First-principles data

Task: estimate the DFT-r2SCAN result for β-Ni3Sb [Fm-3m].
Answer: Ni-3d N(EF) per eV per Ni atom 0.63, Sb-5s N(EF) per eV per Sb atom 0.046 and Sb-5p N(EF) per eV per Sb atom 0.31

Q: What does DFT-r2SCAN give for Pd6AuSb2 [C2/m, no. 12]?
A: The Pd-4d N(EF) per eV per Pd atom is 0.32, the Au-5d N(EF) per eV per Au atom is 0.12, the Sb-5s N(EF) per eV per Sb atom is 0.17 and the Sb-5p N(EF) per eV per Sb atom is 0.40.

Q: What does DFT-r2SCAN give for Ba2Pt6ZnB [R-3m]?
A: The Ba-5d N(EF) per eV per Ba atom is 0.22, the Pt-5d N(EF) per eV per Pt atom is 0.28, the Zn-3d N(EF) per eV per Zn atom is 0.024 and the B-2p N(EF) per eV per B atom is 0.50.

Q: What does DFT-r2SCAN give for SrGa3Al4 [P4/mmm, no. 123]?
A: The Sr-4d N(EF) per eV per Sr atom is 0.10, the Ga-4s N(EF) per eV per Ga atom is 0.047, the Ga-4p N(EF) per eV per Ga atom is 0.18 and the Al-3p N(EF) per eV per Al atom is 0.11.

Q: What does DFT-r2SCAN give for LaYMg4 [F-43m, no. 216]?
A: The La-5d N(EF) per eV per La atom is 1.64, the La-4f N(EF) per eV per La atom is 0.19 and the Y-4d N(EF) per eV per Y atom is 2.11.

Q: What does DFT-r2SCAN give for Sc5In2Te2 [Cmce, no. 64]?
A: The Sc-3d N(EF) per eV per Sc atom is 0.67, the In-5s N(EF) per eV per In atom is 0.005, the In-5p N(EF) per eV per In atom is 0.074, the Te-5s N(EF) per eV per Te atom is 0.005 and the Te-5p N(EF) per eV per Te atom is 0.029.

Q: What does DFT-r2SCAN give for Sr5Zn2Ga5 [C2/m, no. 12]?
A: The Sr-4d N(EF) per eV per Sr atom is 0.46, the Zn-3d N(EF) per eV per Zn atom is 0.013, the Ga-4s N(EF) per eV per Ga atom is 0.018 and the Ga-4p N(EF) per eV per Ga atom is 0.86.

Q: What does DFT-r2SCAN give for BaMg2Si2 [I4/mmm]?
A: The Ba-5d N(EF) per eV per Ba atom is 0.24 and the Si-3p N(EF) per eV per Si atom is 0.19.

Q: What does DFT-r2SCAN give for La2AlSn8 [P4/mmm, no. 123]?
A: The La-5d N(EF) per eV per La atom is 0.48, the La-4f N(EF) per eV per La atom is 0.18, the Al-3p N(EF) per eV per Al atom is 0.16, the Sn-5s N(EF) per eV per Sn atom is 0.073 and the Sn-5p N(EF) per eV per Sn atom is 0.42.

Q: What does DFT-r2SCAN give for MnPt5Zn2 [I4/mmm, no. 139]?
A: The Mn-3d N(EF) per eV per Mn atom is 0.18, the Pt-5d N(EF) per eV per Pt atom is 0.68 and the Zn-3d N(EF) per eV per Zn atom is 0.017.

Q: What does DFT-r2SCAN give for Pt6Cu5Si [Cmmm, no. 65]?
A: The Pt-5d N(EF) per eV per Pt atom is 0.33, the Cu-3d N(EF) per eV per Cu atom is 0.19 and the Si-3p N(EF) per eV per Si atom is 0.20.

Q: What does DFT-r2SCAN give for Fe3PdAs8 [P2/m, no. 10]?
A: The Fe-3d N(EF) per eV per Fe atom is 0.51, the Pd-4d N(EF) per eV per Pd atom is 0.085, the As-4s N(EF) per eV per As atom is 0.010 and the As-4p N(EF) per eV per As atom is 0.11.